Computed values

formula, space group, system, theory, remark, calculated E_gap [eV], expt.
CdHg4SeTe4, R3m, +4.5% biaxial strain in the (11-20) plane, DFT-PBEsol, -, 0.00, -
Pt₂ZrSSe₅, "P3m1, No. 156", uniaxially strained by +1.5% along [0001], GFN1-xTB (tight binding), doubtful: it relaxed to a cell whose proportions differ from the given one's by over 8%, 0.00, -
ZrScMg, "P4/nmm, No. 129", -, HISS, -, 0.00, -
full-Heusler Fe₂TiGe, -, -, DSH, -, 1.92, -
AlGaVTi, "Pmmm, No. 47", -, HISS, -, 0.00, -
InSc₃Cd₂O₈, "R-3m, No. 166", "(0001) biaxial strain, ε = -3.6%", DFT-HSE06, -, 4.05, -
ordered Si₀.₅Ge₀.₅, "Pmma, No. 51", "(010) biaxial strain, ε = +3%", DFT-HSE06, -, 0.54, "Si0.5Ge0.5 (alloy, amorphous): optical gap 1.43 eV (film, hydrogenated a-Si,Ge:H, about 50 at.% Ge, magnetron sputtered, Tauc plot)"
Li₂NaSb, "R3m, No. 160", with the lattice vectors of NaLi₂As, DFT-PBEsol, doubtful: the gap is so narrow that the bands may be crossed or inverted, 0.14, -